A neutral Al vacancy in HfPd8Al2 (Immm) (33-atom cell, from the pure elements) was studied in PBEsol, where its formation energy equals 3.61 eV.

A thin film exposing the (10-10) face of Hf6CuTe2 (about 13 Å thick (on the ordered crystal's own axes), with Ti for the outermost Hf) was studied in PBEsol, where its spin polarisation near the Fermi level equals 23.09 % and its largest spin moment on one atom equals 0.971 μB.

A thin film exposing the (110) face of HfFeRhAl (about 9 Å thick, with In for the outermost Al) was studied in HSE06 (remark: doubtful), where its work function equals 4.15 eV.

monoclinic TiWO5(010) (Cm) (5.7 Å film) was studied in r2SCAN, where its ionization energy equals 7.20 eV.

Within LDA, the (110) surface of tetragonal CaSiN2 (calcium silicon nitride) (I-42d) (5.5 Å film) (remark: doubtful: it includes the strain energy of another functional's geometry) is found to have a surface energy of 1.89 J/m2.

Within r2SCAN+D4, a neutral mercury-on-sulfur antisite defect in defect chalcopyrite HgAl2S4 (35-atom cell) is found to have a net spin moment of the cell of 2 μB and a largest spin moment on one atom of 0.189 μB.

Vanadium at the tin position in cubic Ti3Sn (Pm-3m) (1 in 8) was studied in r2SCAN, where its density of states within about 0.4 eV of the Fermi level equals 1.250 states/eV per atom.

A neutral silver self-interstitial in tetragonal Y4Ag (I4/mmm) (25-atom cell, Ag-rich) was studied in r2SCAN, where its formation energy equals 0.35 eV.

Sulfur at the phosphorus position in orthorhombic Ni2PO5 (Fddd) (1 in 4) was studied in HSE06 (remark: doubtful: the cell isn't fully relaxed), where its density of states within about 0.4 eV of the Fermi level equals 0.003 states/eV per atom, its net spin moment of the cell equals 1 μB and its largest spin moment on one atom equals 1.762 μB.

Within r2SCAN, cubic AuInSb(110) (F-43m) (11.8 Å film) is found to have a work function of 4.41 eV.

monoclinic Sc5SiS5 (C2/m) was studied in PBEsol, where its computed band gap equals 0.00 eV.

Zr substituting for Al (13-fold site) in Fe3Al2Si3 (P-1) (1 in 8) was studied in DD-PBE0, where its computed gap between filled and empty levels equals 0.191 eV, its net spin moment of the cell equals 1 μB and its largest spin moment on one atom equals 0.558 μB.

tetragonal La3ZnIn2(110) (P4/mmm) (10.6 Å film) was studied in r2SCAN+SOC, where its work function equals 2.94 eV.

Within TPSS, tellurium at the cadmium position in chalcopyrite cadmium tin arsenide (1 in 8) (remark: doubtful: it includes the strain energy of another functional's geometry) is found to have a substitution energy of 1.64 eV.

Within r2SCAN, monoclinic U2SbAsSe2(010) (P2_1/m) (6.0 Å film) is found to have a surface energy of 1.01 J/m2.

The (11-20) surface of Ta3W3Mo (R3m) (4.5 Å film) was studied in r2SCAN, where its work function equals 4.60 eV.

Within PET-OMAD-S (machine-learned potential), orthorhombic Sc2InN(001) (Cmcm) (4.5 Å film) is found to have a surface energy of 1.10 J/m2.

Within rMS-RPBEl, a neutral zirconium vacancy in rhombohedral Zr2VAl3 (R-3m) (24-atom cell) (remark: doubtful) is found to have a density of states within about 0.4 eV of the Fermi level of 0.671 states/eV per atom, a spin polarisation near the Fermi level of 3.43 %, a net spin moment of the cell of 3.328 μB and a largest spin moment on one atom of 1.466 μB.

Ruthenium at the tin position in tetragonal rutile tin dioxide (1 in 8) was studied in SevenNet-l3i5 (machine-learned potential), where its substitution energy equals 2.89 eV.

A neutral aluminum-on-copper antisite defect (next to 4 Al, 6 Cu and 2 Ti) in monoclinic TiCu2Al (P2/m) (36-atom cell) was studied in r2SCAN, where its mean outward shift of the defect site's first shell of neighbours equals 0.014 Å and its largest shift of a host atom equals 0.156 Å.

Within SevenNet-0 (machine-learned potential), ScRhCoIn (F-43m) (remark: without LO-TO splitting) is found to have a highest zone-center phonon frequency of 168 cm-1.

Within MS1, orthorhombic CuZn3Ga(100) (Cmcm) (4.3 Å film) is found to have a density of states within about 0.2 eV of the Fermi level of 0.387 states/eV per atom.

Within r2SCAN, rhombohedral MoWO3 (R3c) is found to have a density of states within about 0.4 eV of the Fermi level of 0.130 states/eV per atom and an energy of mixing from Mo2O3 and W2O3 in the R-3c structure of -10.81 meV/atom.

Within PBEsol, gold at the vanadium position in spinel Mg2VO4 (1 in 4) is found to have a density of states within about 0.4 eV of the Fermi level of 0.363 states/eV per atom and a largest spin moment on one atom of 0.344 μB.